r2SCAN predicts that the 197Au Mössbauer spectrum of Pd4Pt3Au [C2/m] has a quadrupole splitting (QS) at the Au site of -0.07 mm/s, an EFG tensor eigenvalue V_zz for Au of -0.65 ×10²¹ V/m² and a η of the EFG at Au of 0.14. r2SCAN gives RbHgHF6 [P-1] an EFG tensor eigenvalue V_zz for Hg of -13.3 ×10²¹ V/m² and a η of the EFG at Hg of 0.27. r2SCAN+SOC predicts that BiCuP2Se6 [R-3] (remark: The undoped crystal's own electrons and holes change the coefficient by 10 μV/K or more up to 10¹⁸ per cm³ at 900 K, and the second set's often at heavier doping and lower temperature too. Those values hang on the gap, and on giving electrons and holes the same relaxation time. r2SCAN usually makes a gap too narrow) has an a-axis electrical conductivity per relaxation time σ/τ of the undoped material at 600 K of 8.6e-05 ×10¹⁸ per Ω m s and a ratio of c-axis electrical conductivity to relaxation time at 600 K without doping of 2e-05 ×10¹⁸ per Ω m s. r2SCAN shifted to the HSE06 gap gives Tc2Ba4Na2O11 [Amm2] a direct optical absorption coefficient α at λ = 589 nm of 5.2 per μm and a theoretical maximum power conversion efficiency of a 0.5 μm thick solar cell from direct absorption of 19.0 %. r2SCAN predicts that the 193Ir Mössbauer spectrum of HfRhIrIn [I-4m2] has a quadrupole splitting (QS) at the Ir site of 0.80 mm/s, an EFG tensor eigenvalue V_zz for Ir of 5.18 ×10²¹ V/m² and a η of the EFG at Ir of 0.00. r2SCAN predicts that V2RhAu [P4/mmm] (remark: The state that began with all its spins parallel has lost its moments, and lies 62 meV per spin above this order in r2SCAN, which is far less than parallel spins do in the model. So its spins don't follow the model, and none of these values can be relied on) has an antiferromagnetic transition temperature of 322 K, a maximum magnon propagation speed of 85 km/s and a lowest magnon velocity of 57 km/s. r2SCAN with HSE06 band edges gives a native O interstitial (O_i) in ε-bismuth oxide (under the most favorable growth conditions for the defect) (remark: further charges may be stable) a formation energy ΔE_f with the Fermi level at the center of the bandgap of 1.30 eV. r2SCAN gives AuRhBa2As2 [P-6m2] an antiferromagnetic transition temperature of 18 K, a magnetic transition temperature from mean-field theory (MFT) of 116 K and a Weiss temperature θ_W of 113 K. r2SCAN+SOC predicts that Al5Pd4Mn [P4/mmm] has a magnetic anisotropy energy density of -0.053 MJ/m³ and a magnetocrystalline anisotropy (MCA) of -0.047 meV per magnetic atom. r2SCAN gives AlPt2Sc2 [C2/c] an EFG tensor eigenvalue V_zz for Pt of 29.8 ×10²¹ V/m² and a η of the EFG at Pt of 0.66. r2SCAN+SOC gives Ni14CrV [P4/mmm] a magnetic anisotropy energy density of 0.57 MJ/m³, a magnetocrystalline anisotropy (MCA) of 0.10 meV per magnetic atom, a magnetocrystalline anisotropy field μ₀H_A of 2.6 T, a hardness parameter κ of 1.52 and an upper bound on (BH)_max of 62 kJ/m³. r2SCAN with HSE06 band edges predicts that Si on V's site in Ba3V2O8 [R-3m] has a donor level (0/+) above E_v of 0.51 eV. r2SCAN+SOC predicts that CuCo3Y2Ge4 [P-4m2] has a magnetic anisotropy energy density of -0.11 MJ/m³ and a magnetocrystalline anisotropy (MCA) of -0.11 meV per magnetic atom. r2SCAN+rVV10 gives AlGaSe3 [Cc] a Se a-axis RMS displacement at 298 K of 0.103 Å, an rms displacement of Se along the b axis at 298 K of 0.104 Å and a r.m.s. amplitude of thermal vibration of Se along the c-axis at T = 298 K of 0.108 Å. r2SCAN predicts that Zn2MnSe3 [Cc] has a single-axis rms displacement u_rms (Zn, 298 K) of 0.118 Å, a single-axis rms displacement u_rms (Mn, 298 K) of 0.118 Å and a single-axis rms displacement u_rms (Se, 298 K) of 0.104 Å. r2SCAN+rVV10 gives Ga2Mg3Se6 [R3] a r.m.s. amplitude of thermal vibration of Mg along the c-axis at T = 298 K of 0.130 Å, a Mg RMS displacement ⊥ c at 298 K of 0.124 Å, a r.m.s. amplitude of thermal vibration of Ga along the c-axis at T = 298 K of 0.109 Å, a Ga RMS displacement ⊥ c at 298 K of 0.115 Å, a r.m.s. amplitude of thermal vibration of Se along the c-axis at T = 298 K of 0.113 Å and a Se RMS displacement ⊥ c at 298 K of 0.118 Å. r2SCAN predicts that Pt6RhRu2 [C2/m] has a η of the EFG at Ru of 0.63. r2SCAN gives GaAuCu2 [P4/mmm] a magnitude of the Au quadrupole coupling constant of 117 MHz and a highest Au NQR frequency of 58.6 MHz. r2SCAN gives V2O3 [C2/c] a Weiss temperature θ_W of -92 K and a lowest magnon velocity of 17 km/s. In the lab, V2O3 (phase not stated) shows a Curie-Weiss temperature of -600 K (metallic phase above 168 K, magnetic susceptibility). r2SCAN gives TiNb6Au [Amm2] a magnitude of the Au quadrupole coupling constant of 341 MHz and a highest Au NQR frequency of 171 MHz. GW (G₀W₀@r2SCAN) predicts that YCuS2 [Pnma] has a calculated direct gap E_g^dir of 2.92 eV, a calculated band gap in the presence of spin-orbit coupling of 2.89 eV and a calculated min. direct gap (incl. SOC) of 2.92 eV. r2SCAN predicts that the 197Au Mössbauer spectrum of Ta2CoAu [P4mm] has a quadrupole splitting (QS) at the Au site of -0.57 mm/s, an EFG tensor eigenvalue V_zz for Au of -5.42 ×10²¹ V/m² and a η of the EFG at Au of 0.00. r2SCAN predicts that Al5Ru6W [Cmmm] has a ħω of the lowest plasmon of 23.62 eV and a width of the hyperbolic region of 0.00 eV. r2SCAN+SOC gives ordered Hf0.75Zr0.25Mn2 [R3m] a magnetic anisotropy energy density of 0.43 MJ/m³ and a magnetocrystalline anisotropy (MCA) of 0.065 meV per magnetic atom. r2SCAN gives Ir5CoV2 [Pbam] a η of the EFG at Co of 0.18. r2SCAN+rVV10 gives Sb2OSe2 [C2/m] a vibrational Helmholtz energy A_vib at 200 K of 4 meV atom⁻¹. r2SCAN+rVV10 predicts that Pb(001)/LiF(001) (rock salt type) has an equilibrium interfacial distance d_0 of 3.31 Å. DD-RSH-CAM gives K on the Ba site (K_Ba) in double perovskite YBa2SbO6 [Fm-3m] (remark: further charges may be stable) a donor level (0/+) above E_v of 1.31 eV and a donor ionization energy (0/+) of 5.84 eV. HSE06+SOC predicts that electrons in elpasolite K2NaScF6 [Fm-3m] has a Seebeck coefficient α for a doping density of 1e+18/cm³ at 600 K of -510 μV K⁻¹, a Seebeck coefficient α for a doping density of 1e+19/cm³ at 600 K of -314 μV K⁻¹, a Seebeck coefficient α for a doping density of 1e+20/cm³ at 600 K of -137 μV K⁻¹ and a Seebeck coefficient α for a doping density of 1e+21/cm³ at 600 K of -34 μV K⁻¹. r2SCAN+rVV10 predicts that LaSb2P [Pm] has a visible light transmittance of a 10 nm film of 24 %. r2SCAN gives Al2AuPtZr2 [P-6m2] an EFG tensor eigenvalue V_zz for Pt of 21.9 ×10²¹ V/m² and a η of the EFG at Pt of 0.00. r2SCAN with HSE06 band edges predicts that W on Ta's site in Ca2Ta2O7 [C2/m] (in the growth that favours it most) (remark: further charges may be stable) has a formation energy ΔE_f with the Fermi level at the center of the bandgap of -0.37 eV.